First-principles data

compound; space group; case; method; remark; result
La8Sb5Te; I-4; Mo substituting for Sb (site 2 of 2), 1 in 10; hybrid DFT (HSE06); -; density of states within about 0.4 eV of the Fermi level 0.689 states/eV per atom
tetragonal Y2Cu3Zn4Al; P-4m2; substitutional Pb impurity at the Al site (Pb_Al), sublattice concentration 1/4; DFT (r2SCAN); -; density of states within about 0.4 eV of the Fermi level 0.504 states/eV per atom
monoclinic Ni2VPO7; Cm; -; DFT (r2SCAN); -; largest spin moment on one atom 1.685 μB
tetragonal Ca2Pt2Pd2P3; I-4m2; (100) face, 4.1 Å thick; DFT (r2SCAN); -; density of states within about 0.2 eV of the Fermi level 0.482 states/eV per atom
monoclinic Co3Al4; C2/m; -; GAM; -; density of states within about 0.4 eV of the Fermi level 0.736 states/eV per atom
Sc4GaAl3N8; Cm; neutral H interstitial, 32-atom cell, from the pure elements; DFT (PBEsol); -; formation energy 1.56 eV
monoclinic InAlTe3; Cc; (010) face, 6.4 Å thick; hybrid DFT (HSE06); -; "mean distance to the nearest neighbour 2.591 Å; distance between the film's outermost nuclei 4.756 Å; shortest distance between two atoms 2.521 Å"
trigonal Ta2NbV2N5; P3m1; neutral vacant N site (Va_N) (site 4 of 5), supercell size: 40 atoms; hybrid DFT (HSE06); doubtful; "net spin moment of the cell 1.241 μB; largest spin moment on one atom 1.509 μB"
CrS2; R3m; Cl substituting for S (site 1 of 2), 1 in 32; r2SCAN-L; doubtful; "net spin moment of the cell 1 μB; largest spin moment on one atom 1.547 μB"
monoclinic CaMnF6; C2/m; (100) face, 11.7 Å thick; DFT (PBEsol); -; ionization energy 7.99 eV
tetragonal Co2AlGe; P4/mmm; substitutional Si impurity at the Ge site (Si_Ge), sublattice concentration 1/8; hybrid DFT (HSE06); -; substitution energy -0.88 eV
monoclinic BiSeCl; P21/m; -; r2SCAN+D3(BJ); -; "shear modulus (Hill average) 10.98 GPa; Young's modulus (Hill average) 28.00 GPa; Poisson's ratio (Hill average) 0.275"
triclinic MnBiAsO5; P-1; substitutional Al impurity at the Mn site (Al_Mn), sublattice concentration 1/4; PBEsol+DMFT; -; "largest lasting moment of a d shell in the paramagnet 4.854 μB; largest instantaneous moment of a d shell 4.869 μB"
hexagonal Hf2IrAl3; P63/mmc; neutral Al-on-Ir antisite (Al_Ir), 36-atom cell, μi = μi(pure element); DFT (r2SCAN); -; formation energy 1.69 eV
LaY5As6; C2/m; (010) surface, 12.3 Å film; DFT (r2SCAN); -; surface energy 1.47 J/m²
tetragonal CaCu2Zn2; I4/mmm; (100) face, 8.2 Å thick; hybrid DFT (HSE06); -; work function 3.61 eV
BaCa; P4/nmm; (001) surface, 9.0 Å film; DFT (r2SCAN); -; surface energy 0.32 J/m²
tetragonal BaRh2GaAs; I4mm; substitutional Bi impurity at the As site (Bi_As), sublattice concentration 1/5; optPBE-vdW; -; density of states within about 0.4 eV of the Fermi level 0.386 states/eV per atom
orthorhombic HfZr2PtAu2Al3; Amm2; -; vdW-DF-C09; doubtful: it includes the strain energy of another functional's geometry; formation energy -0.79 eV per atom
orthorhombic V3C2; Cmcm; (010) face, 4.6 Å thick; r2SCAN+rVV10; -; work function 4.78 eV
orthorhombic Cd3S2Te; Imm2; (010) face, 6.4 Å thick; DFT (r2SCAN); -; surface energy 0.47 J/m²
trigonal Ga4Al2N5As; P3m1; substitutional C impurity at the N site (C_N) (site 5 of 5), sublattice concentration 1/15; MN15-L; -; density of states within about 0.4 eV of the Fermi level 0.040 states/eV per atom
Hf2CrB6; P6/mmm; (10-10) surface, 9.2 Å film; PBEsol+DMFT; -; "largest lasting moment of a d shell in the paramagnet 0.925 μB; largest instantaneous moment of a d shell 2.108 μB; mass enhancement of the quasiparticles 2.518"
orthorhombic GeSi3; Pmmn; -; vdW-DF-C09; -; theoretical smallest direct gap 0.644 eV
Ca2BN2F; Pnma; (001) surface, 9.9 Å film; WC; doubtful: it includes the strain energy of another functional's geometry; surface energy 0.89 J/m²
monoclinic Rb2CoI4; P21/m; neutral Co interstitial (Co_i), supercell size: 28 atoms; CAM-B3LYP; doubtful; theoretical widest gap near the Fermi level 3.839 eV
hexagonal Co7Pd; P-6m2; -; DFT (PBEsol); -; "lattice constant a 5.017 Å; lattice constant c 4.027 Å"
orthorhombic Sn2SSe3; Pmn21; freestanding sheet, thickness 1 layer; PET-OMat-S+D3(BJ) (machine-learned potential); -; cleavage energy 0.35 J/m²
monoclinic Pd2Ag5; C2/c; (001) face, 7.3 Å thick; r2SCAN+SOC; -; theoretical band gap 0.00 eV
ScSnO2; R-3m; neutral Sn interstitial, 28-atom cell; DFT (LDA); -; density of states within about 0.4 eV of the Fermi level 0.122 states/eV per atom
scheelite SrWO4; I41/a; substitutional Hf impurity at the W site (Hf_W), with 25% hafnium; r2SCAN+rVV10; -; net spin moment of the cell 2 μB
cubic TaRhCoZn; F-43m; -; optPBE-vdW; -; magnetic moment 0.16 μB per atom